crystal  space group  system  functional  result
rhombohedral PdAlO2  R-3m  -  PBEsol+DMFT  max. long-lived d moment (PM state) 0.075 Bohr magnetons; instantaneous d-shell moment (maximum over sites) 0.879 Bohr magnetons; quasiparticle mass renormalisation 1.242
orthorhombic NbWCN  Pmn21  -  PBEsol+DMFT  max. long-lived d moment (PM state) 0.063 Bohr magnetons; instantaneous d-shell moment (maximum over sites) 1.617 Bohr magnetons; quasiparticle mass renormalisation 1.025
ScNiPdIn  F-43m  -  PBEsol+DMFT  max. long-lived d moment (PM state) 0.105 Bohr magnetons; instantaneous d-shell moment (maximum over sites) 0.991 Bohr magnetons; quasiparticle mass renormalisation 1.206
rhombohedral TiGe3C4  R3m  -  PBEsol+DMFT  max. long-lived d moment (PM state) 0.000 Bohr magnetons; instantaneous d-shell moment (maximum over sites) 1.454 Bohr magnetons
orthorhombic MoWGe4  Cmmm  -  PBEsol+DMFT  max. long-lived d moment (PM state) 0.095 Bohr magnetons; instantaneous d-shell moment (maximum over sites) 1.708 Bohr magnetons; quasiparticle mass renormalisation 1.040
tetragonal NiAu4Ag  P4/mmm  -  PBEsol+DMFT  max. long-lived d moment (PM state) 0.378 Bohr magnetons; instantaneous d-shell moment (maximum over sites) 1.002 Bohr magnetons; quasiparticle mass renormalisation 1.740
orthorhombic VRuPtAu  Pmmm  +3% biaxial strain in the (100) plane  PBEsol+DMFT  max. long-lived d moment (PM state) 0.713 Bohr magnetons; instantaneous d-shell moment (maximum over sites) 1.997 Bohr magnetons; quasiparticle mass renormalisation 1.509
α-Sr2VO4  I4/mmm  +2.4% biaxial strain in the (100) plane, other dimensions held  PBEsol+DMFT  max. long-lived d moment (PM state) 0.735 Bohr magnetons; instantaneous d-shell moment (maximum over sites) 1.581 Bohr magnetons; quasiparticle mass renormalisation 2.244
hexagonal Ta3NbN4  P-6m2  -  PBEsol+DMFT  max. long-lived d moment (PM state) 0.050 Bohr magnetons; instantaneous d-shell moment (maximum over sites) 1.573 Bohr magnetons; quasiparticle mass renormalisation 1.025
orthorhombic La2YNi2  Cmmm  -  PBEsol+DMFT  max. long-lived d moment (PM state) 0.041 Bohr magnetons; instantaneous d-shell moment (maximum over sites) 1.001 Bohr magnetons; quasiparticle mass renormalisation 1.085
La6MnZnN2  I4/mmm  -  PBEsol+DMFT  max. long-lived d moment (PM state) 3.687 Bohr magnetons; instantaneous d-shell moment (maximum over sites) 3.790 Bohr magnetons
tetragonal HfTiSb  P4/nmm  -  PBEsol+DMFT  max. long-lived d moment (PM state) 0.252 Bohr magnetons; instantaneous d-shell moment (maximum over sites) 1.679 Bohr magnetons; quasiparticle mass renormalisation 1.222
tetragonal BaMnCoP2  I-4m2  -  PBEsol+DMFT  max. long-lived d moment (PM state) 0.520 Bohr magnetons; instantaneous d-shell moment (maximum over sites) 2.018 Bohr magnetons; quasiparticle mass renormalisation 1.443
cubic Cs2AgRhCl6  Fm-3m  -  PBEsol+DMFT  max. long-lived d moment (PM state) 0.000 Bohr magnetons; instantaneous d-shell moment (maximum over sites) 1.097 Bohr magnetons
tetragonal PdPtAgGa  I4/mmm  -  PBEsol+DMFT  max. long-lived d moment (PM state) 0.007 Bohr magnetons; instantaneous d-shell moment (maximum over sites) 0.692 Bohr magnetons; quasiparticle mass renormalisation 1.009
L12 TaRh3  Pm-3m  -  PBEsol+DMFT  max. long-lived d moment (PM state) 0.047 Bohr magnetons; instantaneous d-shell moment (maximum over sites) 1.263 Bohr magnetons; quasiparticle mass renormalisation 1.127